* diffusion of the interstitial C along the Σ5 (210)[001] symmetric tilt grain boundary in fluorite NiSi2: RPBE (remark: not checked against measurements) segregation energy from the same defect in bulk NiSi2 (negative if bound) -2.45 eV
* diffusion of the interstitial O along the coincidence interface of Si-terminated NiSi2(111) with Ta-terminated WC-type TaN(0001), matched at 7:12 surface cells, rotated by 10.9°, TaN strained by -1% and -1%: RPBE (remark: the same calculation in r2SCAN missed its lab check; an idealized interface) segregation energy from the same defect in bulk NiSi2 (negative if bound) -1.87 eV